* Y₂O₂Te [I4/mmm, No. 139]: r²SCAN+rVV10 net spin moment 0.00 μ_B/atom